| Compound | Symmetry | Case | Functional | Remark | Result |
|---|---|---|---|---|---|
| AlN(0001) with 75% NH2 and 25% NH3 on the top-layer Al sites | - | F atom (in ClF, which has no bond to the surface; bonded to Cl) of reacted ClF3 (split into ClF2 (with no bond to the surface) and F (on H)), adsorbed at an areal density of 1.00/nm² | r2SCAN on r2SCAN+rVV10 geometries | the slab has an unscreened polarization field; other products may be lower; less sure, as electrons probably drifted into a level that the hole pulls down | Bader charge of F (with the core hole, counting its charge) 0.08 e; adsorbate's gain of Bader electrons with the core hole (which overstates the charge transfer) 0.16 |
| W(001)/orthorhombic Hf0.5Zr0.5O2/W(001) stack with 6.0 extra O atoms per nm² | - | added F atom (bonded to 2 Zr at 2.05 to 2.13 Å with an angle of 133°; 2.4 Å into the orthorhombic Hf0.5Zr0.5O2 from the electrode's outer plane that the polarization points towards) at F on O's site (2.4 Å into the orthorhombic Hf0.5Zr0.5O2 from the electrode's outer plane that the polarization points towards) in a stack | r2SCAN meta-GGA | one small model of the interface; the stack has a lower, rebuilt form | Bader charge of F (ground state) -0.79 e; gain of electrons on the atom with a core hole (in the bands within about 1 eV of the Fermi level) 0.00 |
| hexagonal Zr | #194 | F trapped at a vacancy, F coordinated by 5 Zr | r2SCAN meta-GGA | - | Bader charge of F -0.89 e; Bader volume of F 10.9 Å³ |
| clean anatase TiO2(101) surface | - | F atom (bonded to B, and to Ti of the surface) of intact adsorbed BF3, adsorbed at an areal density of 0.86/nm² | r2SCAN on r2SCAN+rVV10 geometries | - | Bader charge of F (ground state) -0.78 e; Bader charge of F (with the core hole, counting its charge) -0.02 e; adsorbate's gain of Bader electrons with the core hole (which overstates the charge transfer) 0.19 |
| pristine W(110) | - | F atom (bonded to 2 W of the surface; one of 2 alike) of reacted SF4 (split into S (on W) and 4 × F (on W)), adsorbed at an areal density of 0.88/nm² | r2SCAN on r2SCAN+rVV10 geometries | other products may be lower | Bader charge of F (ground state) -0.72 e; Bader charge of F (with the core hole, counting its charge) -0.06 e; adsorbate's gain of Bader electrons with the core hole (which overstates the charge transfer) 0.39 |
| amorphous HfO2 with 6.7 F per nm² | - | surface F atom (bonded to Hf; 1.7 Å below the adsorbate-free surface's top heavy atom) beside intact adsorbed AsH3, coverage 0.84 per nm² | r2SCAN on r2SCAN+rVV10 geometries | one small patch, and a learned potential made the glass; the surface is metastable, as it has a lower form; a bond of the surface opens | Bader charge of F (ground state) -0.75 e; Bader charge of F (with the core hole, counting its charge) 0.01 e |
| amorphous Al2O3 bearing 7.2 fluorine atoms per square nanometer | - | F atom (bonded to 2 Al of the surface; F-surface Al 1.90 to 1.91 Å) of reacted F2 (split into 2 × F (on Al)), adsorbed at an areal density of 0.90/nm² | r2SCAN on r2SCAN+rVV10 geometries | one small patch, and a learned potential made the glass; the surface is metastable, as it has a lower form; other products may be lower | Bader charge of F (ground state) -0.88 e; Bader charge of F (with the core hole, counting its charge) -0.05 e; adsorbate's gain of Bader electrons with the core hole (which overstates the charge transfer) 0.18 |
| (0001) surface of β-Si3N4 with 6.0 F/nm² and 6.0 NH/nm² | - | surface F atom (bonded to Si, and to Al of the adsorbate; level with the adsorbate-free surface's top heavy atom) beside intact adsorbed AlMe2(OiPr), adsorbed at an areal density of 0.67/nm² | r2SCAN on r2SCAN+rVV10 geometries | at best metastable, as a reacted form is lower | Bader charge of F (ground state) -0.90 e; Bader charge of F (with the core hole, counting its charge) -0.10 e |
| adsorbate-free hexagonal La2O3(0001) | - | F atom (bonded to 3 La of the surface; F-surface La 2.51 to 2.62 Å; one of 2 alike) of reacted hexafluorobutadiene (split into 3 × F (on La) and C4F3 (on La and O)), adsorbed at an areal density of 0.83/nm² | r2SCAN on r2SCAN+rVV10 geometries | other products may be lower; a little less sure, as it converged slowly | Bader charge of F (with the core hole, counting its charge) -0.04 e; adsorbate's gain of Bader electrons with the core hole (which overstates the charge transfer) 0.14 |
| bare GaN(10-10) | - | F atom (in F5W; bonded to W, and to Ga of the surface) of the adsorbed product of the step WF6 → WF5* + F*, coverage 1.01 per nm² | r2SCAN on r2SCAN+rVV10 geometries | the product may have lower forms | Bader charge of F (ground state) -0.71 e; Bader charge of F (with the core hole, counting its charge) -0.02 e; adsorbate's gain of Bader electrons with the core hole (which overstates the charge transfer) 0.25 |